DFT (r2SCAN) run on CrFe2B4 (Immm) finished: average Bader volume of Cr = 8.0 Å³, average Bader volume of Fe = 9.0 Å³, average Bader volume of B = 7.3 Å³
DFT (r2SCAN) run on W2Ta6Ti (C2/m) finished: average Bader volume of Ti = 10.9 Å³, average Bader volume of Ta = 17.4 Å³, average Bader volume of W = 20.8 Å³
DFT (r2SCAN) run on SnCrPtO6 (P42nm) finished: net magnetic moment μ = 0.2 Bohr magnetons per atom
r²SCAN+U+rVV10 run on Tl2CoCl2F2 (C2/m) finished: hole DOS effective mass = 3.0 m_e, effective density of states for holes at room temperature = 1.3e+20 cm^-3, VB1–VB2 splitting in the spin channel of the VBM = 0.16 eV
DFT (r2SCAN) run on K3In(IO3)6 (P-1) finished: average QTAIM charge of K = 0.88 e, average QTAIM charge of In = 2.09 e, average QTAIM charge of I = 2.70 e, average QTAIM charge of O = -1.16 e
r²SCAN+rVV10 run on BaAg2Te2 (P-3m1) finished: ∂Eg/∂p = 50.3 meV/GPa, theoretical band-gap deformation potential dE_g/d ln V = -2.21 eV, theoretical direct band gap deformation potential ∂Eg,dir/∂ln V = -2.21 eV, bulk modulus B = 44.0 GPa
DFT (r2SCAN) run on La2Tc2O7 (Fd-3m) finished: theoretical bandgap energy = 1.4 eV
DFT (r2SCAN) run on IrTiZr (Imma) finished: distance between the nearest titanium and iridium atoms = 2.62 Å, distance between the nearest zirconium and iridium atoms = 2.95 Å